DFT results

Crystal  Symmetry  System  Method  Result  measured
Cu2CdIn2Se5  #8  -  PBE0  computed minimum direct energy gap 1.237 eV  -
LiNbO3-type MgTiO3  R3c  -  GGA-PBEsol  computed minimum direct energy gap 3.652 eV  MgTiO3 (geikielite, R-3): band gap = 3.7 eV
MgIn2SiN4  #121  -  M06-SX  computed minimum direct energy gap 2.982 eV  -
CaMn2O5  Pmmn  +3% uniaxial strain along [001], other dimensions held  M06-SX  computed minimum direct energy gap 2.467 eV; largest single-site spin moment (m_max) 3.007 μ_B  -
ordered Cs0.5Rb1.5PdH4  #81  at 4 GPa  GGA-PBEsol  computed minimum direct energy gap 3.024 eV  -
Tl3SbBr6  Fm-3m  -  HSE06@PBE  computed minimum direct energy gap 1.289 eV  -
SnZrO3  #38  -  TASK  computed minimum direct energy gap 3.703 eV  -
Cd3Zn4Te7  Cm  -  HSE  computed minimum direct energy gap 1.813 eV; Hill shear modulus 19.54 GPa; Hill Young's modulus EH 51.02 GPa; Hill-averaged Poisson ratio 0.305; longitudinal sound speed in the polycrystalline material 3.529 km s⁻¹; polycrystalline shear wave velocity 1.867 km s⁻¹  -
SrLaAgSe3  #12  -  rSCAN  computed minimum direct energy gap 1.282 eV  -
Cd3Mg3S2Se4  #156  -3% uniaxial strain along [11-20], other dimensions held  HSE  computed minimum direct energy gap 2.210 eV; hole effective mass (harmonic mean over directions) 0.517 m_0; strain energy 6.357 meV per atom; uniaxial stress (+ tensile, − compressive) -2.425 GPa  -
CuPN2  #122  +0.8% biaxial strain in the (100) plane  HSE  computed minimum direct energy gap 3.762 eV; strain energy 1.257 meV per atom; direction-averaged in-plane stress σip (positive for tension) 2.866 GPa  -
Ba4SnCl10  #87  -  HSE  computed minimum direct energy gap 5.121 eV; hole effective mass (harmonic mean over directions) 2.350 m_0  -
In2Ga2BAs5  #8  -1% uniaxial strain along [100]  HSE  computed minimum direct energy gap 0.980 eV; strain energy 1.131 meV per atom; uniaxial stress (+ tensile, − compressive) -1.395 GPa  -
YSc2In2N5  R3m  -  LDA  computed minimum direct energy gap 0.994 eV  -
ScHI2  #160  -  HSE06+D3(BJ)  computed minimum direct energy gap 3.078 eV; hole effective mass (harmonic mean over directions) 1.292 m_0  -
C10H9BrClNO2  #4  at 4 GPa  r2SCANh  computed minimum direct energy gap 4.635 eV  -
SeO3 (selenium(VI) oxide)  #63  at 2 GPa  r2SCAN+D3(BJ)  computed minimum direct energy gap 2.380 eV  -
Ac2O3 (actinium(III) oxide)  #164  -  HSE  computed minimum direct energy gap 5.267 eV  -
SrSc2S3O  Cmc21  +2.25% biaxial strain in the (001) plane  HSE  computed minimum direct energy gap 2.513 eV; strain energy 6.810 meV per atom; direction-averaged in-plane stress σip (positive for tension) 2.143 GPa  -
cubic SrTiO3  Pm-3m  +1.5% shear strain between [001] and [110]  SOGGA11-X  computed minimum direct energy gap 5.801 eV; median energy of optical transitions 10.74 eV  unstrained SrTiO3 (cubic perovskite, Pm-3m): smallest direct gap = 3.75 eV (Γ-Γ)
C6H10N2O4  #72  at 4.5 GPa  r2SCAN+D3(BJ)  computed minimum direct energy gap 1.643 eV  -
Ga6AsP5  #21  -  GLLB-SC  computed minimum direct energy gap 2.459 eV  -
MgSnHfO4  #74  -  GW (G₀W₀@r2SCAN)  computed minimum direct energy gap 2.751 eV  -
Rb2KCu3Bi2  #166  -  SCAN  computed minimum direct energy gap 1.415 eV  -